Computed values

| formula | symmetry | system | theory | remark | result | observed |
|---|---|---|---|---|---|---|
| Mn2Pd3Ag4Au2 | C2/m | ferromagnetic (001) sheets with alternating magnetization | HSE | - | computed bandgap 0.00 eV | - |
| Cu4ScInAl2S4Se4 | C2 | - | r²SCAN | - | average electron effective mass 0.21 m0 | - |
| Ca3Ga2O6 | I4/mmm | -2% uniaxial strain along [100] | r²SCAN | - | strong-absorption onset (α = 10 μm⁻¹) 5.025 eV; reflectance R at λ = 589 nm 10.73 %; n(589 nm) 1.974; absorption index k at 589 nm 0.000; n(193 nm) 2.387; absorption index k at 193 nm 0.512 | - |
| GaAlBi2 | Pmm2 | - | PET-OMat-S (machine-learned potential) | - | formation enthalpy 0.08 eV per atom | - |
| NaVF3 | Imma | - | N12 | - | V/N 12.1 Å³/atom | - |
| Sc3NiGa2Al3 | P-62m | - | SevenNet-l3i5 (machine-learned potential) | - | V/N 17.3 Å³/atom | - |
| MgHgSe2 | Cm | - | PET-OMAD-S (machine-learned potential) | - | V/N 27.4 Å³/atom | - |
| Cr2SnC | R3m | - | r²SCAN | - | formation enthalpy 0.09 eV per atom | - |
| Ti3VO8 | Immm | - | r²SCAN | - | V/N 10.3 Å³/atom | - |
| Ca2PI | P3m1 | - | LDA | - | elastic modulus C44 -6.48 GPa | - |
| La2Mn3ZnGe4 | P-4m2 | - | SevenNet-l3i5 (machine-learned potential) | without LO-TO splitting | maximum zone-center phonon frequency (no LO-TO splitting) 230 cm⁻¹ | - |
| Bi2SbGaSe6 | R3m | - | LDA | doubtful: it includes the strain energy of another functional's geometry | formation enthalpy -0.30 eV per atom | - |
| Ru3Pt | Imm2 | sheared by +3% between the [100] and [010] axes | SevenNet-l3i5 (machine-learned potential) | - | energy relative to the unstrained structure 2.779 meV per atom; shear stress τ 2.057 GPa | - |
| Li5HF4 | R-3m | +1.5% equibiaxial strain in (0001) | DD-RSH-CAM | doubtful: the k-mesh, or the interpolation on it, may be too coarse | computed smallest valence-to-conduction band gap at the same k-point 9.745 eV | - |
| niobium digermanide | I4/mmm | under biaxial strain of +1.5% in the (001) plane, other dimensions fixed | HISS | - | computed bandgap 0.00 eV | unstrained NbGe2 (phase not stated): band gap 0 eV (metallic, no gap) |
| Sc5HfN6 | C2/m | -0.5% strain applied along the [100] axis | HSE | - | computed bandgap 0.00 eV | - |
| LaLuNi4Ga2 | P-6m2 | - | HSE | - | elastic modulus C33 126.3 GPa; elastic modulus C44 25.17 GPa; Poisson's ratio (Hill) 0.330; longitudinal wave velocity of the polycrystalline aggregate 4.136 km s⁻¹; v_t (polycrystal) 2.086 km s⁻¹; θ_D^el 271.5 K | - |
| Ga4AlInN6 | R3 | +1% equibiaxial strain in (11-20) | HSE | - | computed bandgap 2.89 eV | - |
| HfZr2Pt4Sb4 | I-42m | - | PET-OMAD-S (machine-learned potential) | - | bulk modulus B_0 114 GPa | - |
| Sr2VNbO6 | C2/m | spin polarization neglected | vdW-DF | - | near-Fermi-level density of states (DOS, window half-width ≈ 0.4 eV) 0.426 states/eV per atom | - |
| GeHgS2 | P3m1 | - | PET-OMat-S (machine-learned potential) | without LO-TO splitting | maximum zone-center phonon frequency (no LO-TO splitting) 394 cm⁻¹ | - |
| Zr3PbC | Cmcm | +0.8% equibiaxial strain in (010) | r²SCAN | - | unit-cell edge length a 3.482 Å; unit-cell edge length b 12.19 Å; lattice parameter c 9.254 Å; mass per unit volume 8.338 g/cm3; mean nearest-neighbour distance 2.468 Å; shortest center-to-vertex distance in the C coordination polyhedron 2.304 Å | - |
| FePt3Cd2 | P4/mmm | - | HSE | - | V/N 16.1 Å³/atom | - |
| Sc4CoCu2Ga | R-3m | +2.4% biaxial strain in the (10-10) plane | r²SCAN | - | lattice parameter c 22.90 Å; mass per unit volume 5.220 g/cm3; mean nearest-neighbour distance 2.730 Å; shortest center-to-vertex distance in the Ga coordination polyhedron 2.840 Å; longest center-to-vertex distance in the Ga coordination polyhedron 3.286 Å; lattice strain Δd/d_0 of the (10-10) planes -1.932 % | - |